With r2SCAN, we obtain for YZn2Al (space group P63/mmc) a crystal density of 5.433 g/cm³, an average nearest-neighbour interatomic distance of 2.699 Å, a unit-cell parameter a of 4.330 Å, a unit-cell edge length c of 9.285 Å and an avg. NN distance at the Zn site (11 neighbors) of 2.882 Å.

Calculations on Au<sub>4</sub>Si<sub>3</sub>Sb (space group I4/mmm, no. 139) with r2SCAN yield a crystal density of 10.76 g/cm³, an average nearest-neighbour interatomic distance of 2.585 Å, a unit-cell parameter a of 5.382 Å, a unit-cell edge length c of 10.60 Å and an avg. NN distance at the Si site (6 neighbors) of 2.659 Å.

With HSE06+D3, we obtain for C<sub>8</sub>H<sub>12</sub>P<sub>4</sub> (space group P-1, no. 2) a crystal density of 1.241 g/cm³, an average nearest-neighbour interatomic distance of 1.255 Å, a unit-cell parameter a of 5.703 Å, a unit-cell edge length b of 6.808 Å, a unit-cell edge length c of 8.435 Å and a mean first-shell distance ⟨R⟩ for the P site of 1.721 Å.

With PBEsol, we obtain for CrPt<sub>5</sub> (space group Cmmm, no. 65) a crystal density of 19.51 g/cm³, an average nearest-neighbour interatomic distance of 2.697 Å, a unit-cell parameter a of 3.855 Å, a unit-cell edge length b of 11.65 Å, a unit-cell edge length c of 3.895 Å and an avg. NN distance at the Pt site (12 neighbors) of 2.747 Å.

Calculations on NbRuMo4 (space group Cmmm) with r2SCAN yield a crystal density of 10.21 g/cm³, an average nearest-neighbour interatomic distance of 2.708 Å, a unit-cell parameter a of 4.458 Å, a unit-cell edge length b of 9.467 Å, a unit-cell edge length c of 4.454 Å and an avg. NN distance at the Ru site (8 neighbors) of 2.752 Å.

With r2SCAN, we obtain for ordered Ta<sub>0.5</sub>Nb<sub>0.5</sub>W<sub>3</sub> (space group Cmmm, no. 65) a crystal density of 17.48 g/cm³, an average nearest-neighbour interatomic distance of 2.768 Å, a unit-cell parameter a of 6.395 Å, a unit-cell edge length b of 19.18 Å and a unit-cell edge length c of 6.399 Å.

With PBEsol, we obtain for VHg<sub>2</sub> (space group I4/mmm, no. 139) a crystal density of 13.89 g/cm³, an average nearest-neighbour interatomic distance of 2.847 Å, a unit-cell parameter a of 2.925 Å, a unit-cell edge length c of 12.64 Å and an avg. NN distance at the Hg site (10 neighbors) of 2.943 Å.

Calculations on Sn<sub>2</sub>Pb<sub>2</sub>HgS<sub>5</sub> (space group Cm, no. 8) with PBEsol yield a crystal density of 7.008 g/cm³, an average nearest-neighbour interatomic distance of 2.778 Å, a unit-cell parameter a of 13.53 Å, a unit-cell edge length b of 4.043 Å, a unit-cell edge length c of 9.880 Å and a lattice parameter β (conventional cell) of 117.4 degrees.

Calculations on Pb<sub>4</sub>HgSe<sub>5</sub> (space group I4/mmm, no. 139) with r2SCAN yield a crystal density of 8.281 g/cm³, an average nearest-neighbour interatomic distance of 2.906 Å, a unit-cell parameter a of 4.347 Å, a unit-cell edge length c of 30.22 Å and an avg. NN distance at the Se site (6 neighbors) of 3.057 Å.

With HSE06, we obtain for anatase-type SnO2 (space group I41/amd) a crystal density of 6.166 g/cm³, an average nearest-neighbour interatomic distance of 2.051 Å, a unit-cell parameter a of 3.988 Å, a unit-cell edge length c of 10.21 Å and an avg. NN distance at the Sn site (6 neighbors) of 2.058 Å. When SnO2 (rutile, P42/mnm) is measured, the density is 6.85 g/cm³.

Calculations on Sc<sub>6</sub>FeAl<sub>2</sub> (space group P-62m, no. 189) with r2SCAN yield a crystal density of 3.346 g/cm³, an average nearest-neighbour interatomic distance of 2.819 Å, a unit-cell parameter a of 7.880 Å, a unit-cell edge length c of 3.503 Å and a mean first-shell distance ⟨R⟩ for the Sc site of 3.124 Å.

Calculations on Ge<sub>4</sub>Si<sub>7</sub>C (space group Pm, no. 6) with r2SCAN yield a crystal density of 3.624 g/cm³, an average nearest-neighbour interatomic distance of 2.233 Å, a unit-cell parameter a of 6.558 Å, a unit-cell edge length b of 3.774 Å, a unit-cell edge length c of 9.239 Å and a lattice parameter β (conventional cell) of 90.04 degrees.